DFT-r2SCAN predicts that Zr2FeSi2 (C2/m) has a shear modulus of 95.6 GPa, a Young's modulus of 236 GPa, a Poisson ratio of 0.23, a density of 6.00 g/cm³, a hydrostatic bulk modulus of 146 GPa and a universal anisotropy index of 0.43.
r²SCAN+U predicts that 1212-type Ba2Cu2O7TlY has an electrons per atom (filled shells, Y 4d) of 1.2, a band centre from the valence band top (filled shells, Y 4d) of -3.29 eV, an electrons per atom (filled shells, Cu 3d) of 9.2, a band centre from the valence band top (filled shells, Cu 3d) of -3.84 eV, an electrons per atom (filled shells, O 2p) of 5.1 and a band centre from the valence band top (filled shells, O 2p) of -2.17 eV.
DFT-r2SCAN gives orthorhombic B3CSc2 (Pmm2) a unscreened plasma energy of free electrons of 5.16 eV, a least unscreened plasma energy over polarisations of 4.87 eV, a lowest plasmon of 21.05 eV, a sunlight absorbed by an opaque piece of 51 %, a daylight through a 10 nm film of 37 % and a width of hyperbolic range of 0.00 eV.
DFT-r2SCAN predicts that monoclinic BaGe2Ni3 (C2/m) has an absorption of a small sphere in water (400 to 700 nm) of 25 μm²/μm³ and an absorption of a small sphere in water (700 to 1350 nm) of 6.4 μm²/μm³.
DFT-r2SCAN predicts that orthorhombic Pt2Sn3Y3 (Cmcm) has an interband ε2 (3 eV) of 13 and an interband ε2 (5 eV) of 8.7.
r²SCAN+rVV10 gives triclinic C10H14N3NaO5S (P-1) a bulk over shear modulus of 2.11, a longitudinal sound speed of 4.63 km/s, a transverse sound speed of 2.49 km/s, a mean sound speed of 2.78 km/s, a Debye temperature of 395 K and a minimum lattice thermal conductivity of 1.2 W/(m K).
DFT-r2SCAN gives orthorhombic Al2MgRh (Cmcm) a nearest neighbours (Rh–Al) of 2.53 Å and a nearest neighbours (Mg–Rh) of 2.67 Å.
r²SCAN+rVV10 gives triclinic C12H14Cl6N2Pu (P-1) a mean Bader charge (N) of -1.36 e, a mean Bader charge (H) of 0.17 e, a mean Bader charge (Pu) of 2.26 e, a mean Bader charge (C) of 0.17 e and a mean Bader charge (Cl) of -0.66 e.
r²SCAN+U gives monoclinic BiCrGa2O6 (C2/c) a mean Bader basin volume (Bi) of 18.6 Å³, a mean Bader basin volume (Ga) of 8.8 Å³, a mean Bader basin volume (Cr) of 7.9 Å³ and a mean Bader basin volume (O) of 13.4 Å³.
r²SCAN+rVV10 predicts that AgPbCl3 (Cm) has a mean electron mass of 0.87 m_e.
DFT-r2SCAN gives monoclinic HO4RbS (P21/c) an electrons per atom (filled shells, O 2p) of 4.9 and a band centre from the valence band top (filled shells, O 2p) of -2.72 eV.
r²SCAN+U gives Na5Li4Ti5O14 (P1) a net moment of 0.04 μB/atom.
r²SCAN+rVV10 predicts that trigonal Cu2Pt(NH3)2(CN)6 (P-3m1) has a mean Bader charge (Cu) of 0.88 e, a mean Bader charge (Pt) of 1.07 e, a mean Bader charge (C) of 0.88 e, a mean Bader charge (N) of -1.32 e and a mean Bader charge (H) of 0.41 e.
DFT-r2SCAN predicts that monoclinic Ag2Au8Ca (C2/m) has a mean Bader basin volume (Ca) of 11.4 Å³, a mean Bader basin volume (Ag) of 15.7 Å³ and a mean Bader basin volume (Au) of 19.6 Å³.
DFT-r2SCAN predicts that Sr4PdPt2 (Cm) has an energy of formation of -0.71 eV/atom.
DFT-r2SCAN predicts that rhombohedral CuRh2Y4 (R-3m) has an interband ε2 (0.5 eV) of 47, an interband ε2 (0.75 eV) of 31, an interband ε2 (1 eV) of 24, an interband ε2 (1.25 eV) of 21, an interband ε2 (1.5 eV) of 19 and an interband ε2 (2 eV) of 12.